{"formula": "monoclinic CaAgSbTe3", "sg": "No. 11", "case": "N-for-Te substitution (N(Te)), site 2e at 0.58 0.25 0.34", "xc": "hybrid DFT (HSE06)", "(-/0) thermodynamic transition level above the valence band edge [eV]": 0.00, "(-/0) thermodynamic transition level below the conduction band edge [eV]": 1.22}
{"formula": "InTe", "sg": "C2/m", "xc": "hybrid DFT (HSE06)", "calculated Eg (monolayer) [eV]": 1.86}
{"formula": "monoclinic Zr3O3N2", "sg": "No. 8", "case": "Nb-for-Zr substitution (Nb(Zr)), site 2a at 0.67 0 0.19", "xc": "hybrid DFT (HSE06)", "(0/+) thermodynamic transition level above the valence band edge [eV]": 3.05, "(0/+) thermodynamic transition level below the conduction band edge [eV]": 0.83, "(-/0) thermodynamic transition level above the valence band edge [eV]": 3.44, "(-/0) thermodynamic transition level below the conduction band edge [eV]": 0.44}
{"formula": "cubic ordered Hg0.125Cd0.875Te", "sg": "No. 216", "xc": "r2SCAN+rVV10", "minimum Cd–Te interatomic distance [Å]": 2.82, "minimum Hg–Te interatomic distance [Å]": 2.83}
{"formula": "cubic YbRh2", "sg": "No. 227", "case": "(311)-oriented surface, Yb-terminated, with 3 Rh beneath", "xc": "DFT (r2SCAN)", "electron work function [eV]": 3.60}
{"formula": "tetragonal TaNb4C4", "sg": "No. 87", "case": "(001)-oriented surface, TaNb4C4-terminated, with TaNb4C4 beneath", "xc": "DFT (r2SCAN)", "E_surf [J m⁻²]": 1.86}
{"formula": "La3BeAlS7", "sg": "P63", "case": "S vacancy, site 6c at 0.11 0.59 0.28", "xc": "hybrid DFT (HSE06)", "remark": "further charges may be stable", "(+/2+) thermodynamic transition level above the valence band edge [eV]": 2.32, "(+/2+) thermodynamic transition level below the conduction band edge [eV]": 0.68, "(0/+) thermodynamic transition level above the valence band edge [eV]": 2.70, "(0/+) thermodynamic transition level below the conduction band edge [eV]": 0.30}
{"formula": "monoclinic CaLa2TiO6", "sg": "No. 14", "case": "(10-1)-oriented surface, O-terminated, with O and O beneath, from the bulk band edges", "xc": "DFT (r2SCAN)", "electron affinity [eV]": 2.01}
{"formula": "wurtzite aluminium nitride", "sg": "No. 186", "case": "interstitial Co atom (Co(i))", "xc": "r2SCAN with HSE06 band edges", "remark": "further charges may be stable", "ZPL (h⁺ capture at q = 0) [eV]": 4.16, "lattice relaxation energy for hole capture by the 0 charge state [eV]": 1.30, "⟨ħω⟩ (h⁺ capture, initial q = 0) [meV]": 59, "lower bound on the HR factor for hole capture at charge 0": 22.1, "classical hole capture barrier from the configuration coordinate diagram (initial charge 0) [eV]": 1.58, "emission maximum assuming radiative hole capture by a center of charge 0 [eV]": 2.86}
{"formula": "carborundum", "case": "interstitial O (O(i)) diffusion, 3C, charge state 0", "xc": "RPA+ on r2SCAN's orbitals", "remark": "r2SCAN's barrier changed by +0.33 eV from the smaller supercell to the larger, so it may not be converged in the cell's size; this method missed its lab check", "migration barrier in all three dimensions [eV]": 2.89}
{"formula": "hexagonal K2HfH6", "sg": "No. 189", "case": "Nb-for-Hf substitution (Nb(Hf))", "xc": "r2SCAN with HSE06 band edges", "ZPL (h⁺ capture at q = 0) [eV]": 3.79, "lattice relaxation energy for hole capture by the 0 charge state [eV]": 0.46, "⟨ħω⟩ (h⁺ capture, initial q = 0) [meV]": 141, "classical hole capture barrier from the configuration coordinate diagram (initial charge 0) [eV]": 6.03, "emission maximum assuming radiative hole capture by a center of charge 0 [eV]": 3.33, "PL FWHM (300 K, hole capture, initial charge 0) [eV]": 0.60}
{"formula": "triclinic SbPS", "sg": "No. 1", "xc": "r2SCAN+rVV10", "convex hull distance ΔE_hull [meV atom⁻¹]": 116, "atomization energy per atom [eV per atom]": 3.20, "crystallographic density Dx [g cm⁻³]": 3.88, "heat of formation with spin-orbit effects included [eV per atom]": -0.058}
{"formula": "SrAu4Cd2", "sg": "I4/mmm", "case": "(110) surface, ending in half a plane of Au over 2 Cd", "xc": "DFT (r2SCAN)", "electron work function [eV]": 4.34}
{"formula": "wilhelmkleinite (ZnFe2(AsO4)2(OH)2)", "case": "(010)-oriented surface, terminated by OH (out of FeAsO3H), with O, FeAsO2 (out of FeAsO3H), O, Zn, O and FeAsO3H beneath, from the bulk band edges", "xc": "r2SCAN+U", "ionization potential (IP) [eV]": 10.11}
{"formula": "monoclinic CoPtTe4", "sg": "No. 10", "xc": "r2SCAN+rVV10", "E_exf per unit area [meV/Å^2]": 37.3, "exfoliation energy per atom [meV atom⁻¹]": 165, "Fermi-level DOS of the isolated layer [per eV per atom]": 0.31, "single-layer work function Φ [eV]": 5.10, "monolayer thickness excluding van der Waals radii [Å]": 2.94}
{"formula": "cubic cesium hexaiodohafnate", "sg": "No. 225", "case": "(331)-oriented surface, terminated by 2 I (out of CsI3), with CsI (out of CsI3) and Hf beneath, from the bulk band edges", "xc": "hybrid DFT (HSE06)", "ionization potential (IP) [eV]": 6.42}
{"formula": "MnTa4S8", "sg": "P63/mmc", "case": "(10-10) surface, ending in Ta over 2 S", "xc": "DFT (r2SCAN)", "Mn magnetic moment (topmost sites, within atomic spheres) [μ_B]": 4.03}
{"formula": "tetragonal ordered Mg0.5Cd0.5Se", "sg": "No. 115", "case": "Cd-on-Se antisite defect (Cd(Se))", "xc": "r2SCAN+rVV10 with HSE06 band edges", "remark": "further charges may be stable", "unpaired-electron count n_unp at a net charge of +2": 0.00, "unpaired-electron count n_unp at a net charge of +1": 1, "unpaired-electron count n_unp at a net charge of 0": 0.00}
{"formula": "tetragonal zirconium(IV) oxide", "case": "Co-for-Zr substitution (Co(Zr))", "xc": "r2SCAN with HSE06 band edges", "remark": "further charges may be stable", "luminescence band width at 300 K for capture of an electron by the defect with charge -1 [eV]": 0.63}
{"formula": "orthorhombic rubidium hydroxide", "sg": "No. 36", "case": "(130)-oriented surface, RbH-terminated, with O beneath", "xc": "DFT (r2SCAN)", "change in distance of the outermost H atoms from the slab midplane on relaxation [Å]": 0.13, "change in distance of the outermost Rb atoms from the slab midplane on relaxation [Å]": -0.21}
{"formula": "strontianite (strontium carbonate)", "case": "F-for-O substitution (F(O)), site 4c at 0.1 0.25 0.59", "xc": "r2SCAN with HSE06 band edges", "remark": "further charges may be stable", "(0/+) thermodynamic transition level above the valence band edge [eV]": 3.37, "(0/+) thermodynamic transition level below the conduction band edge [eV]": 3.07, "(-/0) thermodynamic transition level above the valence band edge [eV]": 3.38, "(-/0) thermodynamic transition level below the conduction band edge [eV]": 3.06}
{"formula": "orthorhombic CaGaO(BO3)", "sg": "No. 37", "case": "Li-for-Ca substitution (Li(Ca))", "xc": "DD-RSH-CAM", "(0/+) thermodynamic transition level above the valence band edge [eV]": 2.62, "(0/+) thermodynamic transition level below the conduction band edge [eV]": 5.73, "(-/0) thermodynamic transition level above the valence band edge [eV]": 3.07, "(-/0) thermodynamic transition level below the conduction band edge [eV]": 5.28}
{"formula": "moganite (silicon(IV) oxide)", "sg": "No. 15", "case": "(001)-oriented surface, O-terminated, with Si beneath, from the bulk band edges", "xc": "hybrid DFT (HSE06)", "ionization potential (IP) [eV]": 10.61, "experiment": "SiO2 (amorphous): ionisation energy = 9.4 eV"}
{"formula": "c-elemental silicon", "case": "substitutional Bi impurity (Bi(Si)), in the growth that favours it most", "xc": "r2SCAN with HSE06 band edges", "remark": "further charges may be stable", "defect formation enthalpy with the Fermi energy at midgap [eV]": 1.48}
{"formula": "monoclinic CsOH·3H2O", "sg": "No. 14", "case": "interstitial Cu atom (Cu(i))", "xc": "r2SCAN+rVV10 with HSE06 band edges", "remark": "further charges may be stable", "unpaired-electron count n_unp at a net charge of +3": 0.00, "unpaired-electron count n_unp at a net charge of +2": 1, "unpaired-electron count n_unp at a net charge of +1": 0.00, "unpaired-electron count n_unp at a net charge of -1": 0.00}
{"formula": "monoclinic Cu2Ga2Se3S", "sg": "No. 5", "case": "Ga-on-Cu antisite defect (Ga(Cu)), in the growth that favours it most", "xc": "r2SCAN with HSE06 band edges", "remark": "further charges may be stable", "energy of formation for net charge +2 with the electron chemical potential at the VBM [eV]": -0.30, "energy of formation for net charge 0 with the electron chemical potential at the VBM [eV]": 2.01}
{"formula": "diamond-cubic Ge", "sg": "Fd-3m", "case": "As on Ge's site next to As on Ge's site", "xc": "DFT (r2SCAN)", "energy of the lowest-lying structure found with net charge +2 and pair distance 4.01 Å, referenced to the closest pair [eV]": -0.31, "energy of the lowest-lying structure found with net charge +2 and pair distance 4.71 Å, referenced to the closest pair [eV]": -0.35, "energy of the lowest-lying structure found with net charge +2 and pair distance 5.68 Å, referenced to the closest pair [eV]": -0.38}
{"formula": "triclinic ordered Hf0.875Zr0.125O2", "sg": "No. 1", "case": "Zr vacancy defect (Vac(Zr)), in the growth that favours it most", "xc": "r2SCAN with HSE06 band edges", "defect formation enthalpy with the Fermi energy at midgap [eV]": 1.59}
{"formula": "Mg2Pt3O8", "sg": "C2/m", "case": "Ni on Mg's site", "xc": "r2SCAN with HSE06 band edges", "remark": "further charges may be stable", "unpaired-electron count n_unp at a net charge of 0": 2}
{"formula": "Zr0.75Ce0.25O2", "sg": "No. 14", "case": "disordered solid solution", "xc": "DFT (r2SCAN)", "volume [Å^3/atom]": 12.4}
{"formula": "orthorhombic Ba2IrO5", "sg": "No. 62", "case": "(001)-oriented surface, Ba-terminated, with O beneath, from the bulk band edges", "xc": "hybrid DFT (HSE06)", "electron affinity [eV]": 2.36}
{"formula": "GdTi0.875Al0.125O3", "sg": "No. 62", "case": "disordered solid solution", "xc": "r2SCAN+U", "mean abs. μ_spin in Gd spheres [μ_B]": 6.83, "mean abs. μ_spin in Ti spheres [μ_B]": 0.66}